First-principles data

bare cubic TaN(100), distorted, surface Ta atom (bonded to 5 N, and to F of the adsorbate; 0.5 Å below the adsorbate-free surface's top heavy atom; one of 3 alike) beside reacted hexafluorobutadiene (split into C4F2 (on N and Ta) and 4 × F (on Ta)), coverage 0.65 per nm²
functional: PBEsol ΔSCF on r2SCAN+rVV10 geometries
remark: its lab check passed, but had no case like this; the thin slab distorts; the surface is metastable, as it has a lower form; the slab is probably too thin, so it may be 0.4 eV off; other products may be lower
Ta 4f7/2 relative binding energy (substrate line set to zero): 0.13 eV